Calculated properties

| formula | symmetry | system | functional | result |
|---|---|---|---|---|
| Ag3Au3In | Imm2 | - | r2SCAN | density 13.52 g/cm³; states at Fermi level 0.26 per eV per atom |
| InGaSe3 | P6_1 | - | r2SCAN+rVV10 | volume 26.6 Å³/atom |
| CsGa3Sb4 (010) surface | C222 | - | r2SCAN+rVV10 | ionization energy 1.63 eV |
| Ca2ReO4(AsO4) | I-4 | - | r2SCAN | net magnetic moment 0.00 μB/atom |
| ordered Cd0.5Zn0.5S2 | P2_1/c | carriers: holes, per-atom: 0.1 | r2SCAN | superconducting temperature with 0.1 holes per atom in r2SCAN 0.0 K; superconducting temperature by anisotropic theory with 0.1 holes per atom in r2SCAN 0.0 K; electron-phonon coupling λ with 0.1 holes per atom in r2SCAN 0.24; logarithmic mean energy of the phonons that couple with 0.1 holes per atom in r2SCAN 19.0 meV |
| Li6RhH8 | Fm-3m | - | r2SCAN | volume 8.6 Å³/atom |
| AcMgCdAl2 | P4_2/mmc | spin-orbit: if heavy | the Boltzmann equation for a metal (on r2SCAN's electron-phonon coupling, with PBEsol's spin-orbit correction) | phonon-limited resistivity at 300 K in r2SCAN, with any correction for spin-orbit coupling 17.29 μΩ cm; phonon-limited resistivity at 300 K along the best direction in r2SCAN, with any correction for spin-orbit coupling 15.25 μΩ cm; ratio of the highest to the lowest resistivity by direction in r2SCAN, with any correction for spin-orbit coupling 1.55; mean free path of electrons at 300 K in r2SCAN, with any correction for spin-orbit coupling 15.0 nm; Drude lifetime of the electrons at 300 K in r2SCAN, with any correction for spin-orbit coupling 18.1 fs; resistivity at 300 K of a square wire 8 nm wide in r2SCAN, with any correction for spin-orbit coupling 43.0 μΩ cm |
| spinel MgAl2S4 (310) surface | - | - | r2SCAN | surface energy 0.60 J/m2 |
| Mg6ZnBe5Si6O24 | P1 | - | r2SCAN, Reuss's bound at 300 K | Reuss bulk modulus at 300 K by r2SCAN 138.1 GPa |
| Cs3Bi2V3O12 | P6_3 | - | r2SCAN | density 4.85 g/cm³; energy above competing phases 39 meV/atom; cohesive energy 4.95 eV/atom |
| AgBr2 (112) surface | P4/nmm | - | r2SCAN+rVV10 | surface energy 0.23 J/m2 |
| Bi(IO3)(SeO4) | P2_1/c | - | r2SCAN+rVV10 | formation energy -0.81 eV/atom |